Calculated properties

r²SCAN+rVV10 predicts that RbNaCeBr6 in No. 163 has a field gradient Vzz (Rb) of 0.20 ×10²¹ V/m², a field gradient's asymmetry (Rb) of 0.00, a quadrupole coupling size (Rb) of 0.661 MHz, a highest NQR line (Rb) of 0.331 MHz, a field gradient Vzz (Na) of 0.03 ×10²¹ V/m² and a field gradient's asymmetry (Na) of 0.00.
r²SCAN gives Sc6Cu5Ge in No. 71 a states at the Fermi level of 0.62 per eV per atom.
r²SCAN+rVV10 gives Na2In2GeS6 in No. 9 a bulk over shear modulus of 2.40, a longitudinal sound speed of 3.47 km/s, a transverse sound speed of 1.79 km/s, a mean sound speed of 2.01 km/s, a Debye temperature of 205 K and a minimum lattice thermal conductivity of 0.46 W/(m K).
r²SCAN predicts that Sc2ZrIn in I-4m2 has a largest spin moment within a sphere of 0.64 μB.
r²SCAN shifted to the HSE06 gap predicts that Sr3Al2(SeO3)6 in No. 167 has a refractive index at long wavelengths of 1.80, an electronic permittivity of 3.24, a refractive index at 589 nm of 1.83, a birefringence at long wavelengths of 0.133, a birefringence at 589 nm of 0.143 and a Abbe number of 41.
r²SCAN gives Ca8PtZn2 in C2/m an interband ε2 (0.5 eV) of 65, an interband ε2 (0.75 eV) of 40, an interband ε2 (1 eV) of 25, an interband ε2 (1.25 eV) of 17, an interband ε2 (1.5 eV) of 15 and an interband ε2 (2 eV) of 8.4.
r²SCAN gives BaLa2(Te3O8)(TeO3)2 in No. 15 a bulk modulus of 49 GPa.
r²SCAN+U gives CaCuGe2O6 in P21/c a largest spin moment within a sphere of 0.72 μB and a best other order less best altermagnet of -3.9 meV per magnetic atom.
r²SCAN+rVV10 predicts that TaHTeSe in No. 160 has a mean Bader basin volume (Ta) of 12.7 Å³, a mean Bader basin volume (H) of 4.8 Å³, a mean Bader basin volume (Te) of 30.6 Å³ and a mean Bader basin volume (Se) of 27.0 Å³.
r²SCAN+U+rVV10 predicts that MnMo2O8 in No. 2 has a Neel temperature of 4.6 K, a mean field temperature of 13 K, a Curie Weiss temperature of 10 K, a magnon bandwidth of 4.3 meV, a fastest magnon speed of 0.52 km/s and a slowest magnon speed of 0.09 km/s.
r²SCAN predicts that ScOF (scandium oxyfluoride) in No. 14 has an electron density of states mass of 13 m_e, an effective density of conduction states at 300 K of 1.1e+21 per cm³, a distance to the next conduction band of 0.00 eV, a hole mass of 3.1 m_e, a hole density of states mass of 10 m_e and an effective density of valence states at 300 K of 8.4e+20 per cm³.
r²SCAN+rVV10 gives WO2I2 (tungsten dioxydiiodide) in No. 123 a field gradient Vzz (W) of 57.8 ×10²¹ V/m², a field gradient's asymmetry (W) of 0.00, a field gradient Vzz (O) of -3.83 ×10²¹ V/m², a field gradient's asymmetry (O) of 0.41, a quadrupole coupling size (O) of 2.37 MHz and a highest NQR line (O) of 0.690 MHz.
r²SCAN gives ScGaAl in No. 62 a quadrupole coupling size (Ga) of 22.5 MHz, a highest NQR line (Ga) of 11.3 MHz, a field gradient Vzz (Al) of 1.13 ×10²¹ V/m², a field gradient's asymmetry (Al) of 0.55, a quadrupole coupling size (Al) of 4.00 MHz and a highest NQR line (Al) of 1.14 MHz.
HSE06 predicts that Ba2(Se2O5)(SeO3) in No. 2 has a theoretical band gap of 4.72 eV.
r²SCAN+rVV10 gives RbGeI3 (rubidium germanium iodide) in No. 62 a band centre from the valence band top (filled shells, I 5p) of -1.83 eV.
r²SCAN gives CrCo2Zn in No. 123 a shear modulus of 78.6 GPa, a Young's modulus of 199 GPa, a Poisson ratio of 0.27, a density of 8.32 g/cm³, a hydrostatic bulk modulus of 142 GPa and a universal anisotropy index of 3.5.